Crystal; Symmetry; System; Functional; Remark; Result
N₆TaTi₅; C2/m; (010) surface plane, 9.0 Å thick; r2SCAN+D3(BJ)-ATM+SOC; -; calculated band-gap energy 0.00 eV
Cu₄GaPd₇; P3̄m1; (101̄0) surface plane, 3.7 Å thick; DFT-PBEsol; -; γ_surf 1.85 J/m²
CdHg₃S₂Se₂; Amm2; -; DFT (LDA); doubtful: it includes the strain energy of another functional's geometry; ΔEf -0.28 eV/atom
Sr2SnO4; P42/ncm; Re substituting for Sn, 1 in 4; DFT-HSE06; -; ΔE_sub 0.87 eV